| Formula | Space group | Case | Theory | Remark | Result |
|---|---|---|---|---|---|
| La on Mo's site in free-standing monolayer 2H-MoSe2 | - | - | r2SCAN+rVV10 | such values missed their lab check | (-1/-2) thermodynamic transition level above the valence band edge 1.55 eV; (-1/-2) thermodynamic transition level below the conduction band edge 0.02 eV; ε(-1/-2) − E_vac -4.03 eV |
| Bi3SbTe6 | R-3m | Au interstitial defect (Au_i), alloy with an ordered atomic arrangement | DD-RSH-CAM + a hydrogenic model with r2SCAN's band mass | a lower state may be missing; spin-orbit coupling matters here, and is left out; less sure for a partly filled d or f shell; this method missed its lab check | (+1/0) thermodynamic transition level above the valence band edge 0.56 eV; (+1/0) thermodynamic transition level below the conduction band edge 0.00 eV |
| Si-for-Ge substitution in suspended single-layer GeSe with puckered (phosphorene-like) structure | - | - | dielectric-dependent range-separated hybrid r2SCAN | one charge is never the lowest in HSE06 (negative U); an unsure charge correction; such values missed their lab check | (-1/-2) thermodynamic transition level above the valence band edge 1.95 eV; (-1/-2) thermodynamic transition level below the conduction band edge 0.70 eV; ε(-1/-2) − E_vac -3.56 eV |
| wurtzite GaN | P63mc | Ca on Ga's site next to Mn on Ga's site, in its lowest form at each charge | DD-r2SCAN | not checked against measurements | (+1/0) thermodynamic transition level above the valence band edge 1.04 eV; pressure coefficient of the (+1/0) charge transition level with respect to the valence band edge 4 meV/GPa; pressure coefficient of the (+1/0) transition level relative to the conduction band, as depth below the CBM 33 meV/GPa |
| zinc-blende ZnSe | F-43m | Nb on the Zn site (NbZn) | DD-RSH-CAM | less sure for a partly filled d or f shell | (+2/+1) thermodynamic transition level above the valence band edge 0.60 eV; (+2/+1) thermodynamic transition level below the conduction band edge 2.48 eV; (+1/0) thermodynamic transition level above the valence band edge 2.51 eV; (+1/0) thermodynamic transition level below the conduction band edge 0.58 eV |
| α-Al2O3 | - | Bi on Al's site, net spin 1 μB at charge +1 and 0 μB at charge 0 | DD-r2SCAN | - | (+1/0) thermodynamic transition level above the valence band edge 3.80 eV; (+1/0) thermodynamic transition level below the conduction band edge 6.35 eV |
| ordered AlSb0.75As0.25 | P-43m | Au interstitial defect (Au_i), alloy with an ordered atomic arrangement | DD-RSH-CAM | a lower state may be missing; spin-orbit coupling matters here, and is left out; less sure for a partly filled d or f shell; a charge may not be stable; this method missed its lab check | (+1/0) thermodynamic transition level above the valence band edge 1.05 eV; (+1/0) thermodynamic transition level below the conduction band edge 0.42 eV; (0/-1) thermodynamic transition level above the valence band edge 1.24 eV; (0/-1) thermodynamic transition level below the conduction band edge 0.23 eV |
| rhombohedral BaTiO3 | R3m | Na on the Ba site (NaBa) | r2SCAN with HSE06 band edges | the host's gap is unsure; the carriers probably lie mostly on the host's atoms; this method missed its lab check | (+1/-1) thermodynamic transition level above the valence band edge 0.65 eV; (+1/-1) thermodynamic transition level below the conduction band edge 3.31 eV |